First-principles data

When an In atom (bonded to 5 O; 3.89 Å from the defect) at an O vacancy (charge 0; the missing O was bonded to 2 In, 1 Ga and 1 Zn; nearest metals Ga at 1.6 Å, In at 1.9 Å, Zn at 2.0 Å, In at 2.3 Å and In at 3.6 Å) in a-InGaZnO4 cooled at a rate of 270 × 10¹² K/s is calculated with DFT-r2SCAN (remark: such values missed their lab check, which had only other elements; a learned potential made the glass; the sign means little, as η is near 1), the quadrupole coupling C_Q of ¹¹⁵In is -172 MHz and the field-gradient asymmetry η is 0.98.